Simulation summary

## Cu adsorbed on free-standing single-layer 2H-WS₂
dielectric-dependent range-separated hybrid r2SCAN results
remark: a charge is only barely stable
equilibrium charge state at midgap: 1 e
highest stable charge state: 1 e
most negative stable charge state: -1 e

## Zr on W's site beside an adatom of H in free-standing monolayer 2H-WSe2
r2SCAN+rVV10 results
equilibrium charge state at midgap: -1 e

## Ti adsorbed on free-standing single-layer 2H-MoS₂
rev-vdW-DF2 results
equilibrium charge state at midgap: 0.00 e

## substitutional Mn–Se vacancy complex, with Mn at the Mo site, in freestanding monolayer 2H-MoSe₂
HSE06 hybrid DFT results
equilibrium charge state at midgap: 0.00 e
highest stable charge state: 1 e
most negative stable charge state: -1 e

## substitutional Ta–Te vacancy complex, with Ta at the Mo site, in freestanding monolayer 2H-MoTe₂
r2SCAN+rVV10 results
equilibrium charge state at midgap: -1 e

## Si on B's site beside a vacancy of N in free-standing monolayer h-BN
dielectric-dependent range-separated hybrid r2SCAN results
remark: a charge is only barely stable
equilibrium charge state at midgap: 0.00 e
highest stable charge state: 2 e
most negative stable charge state: -1 e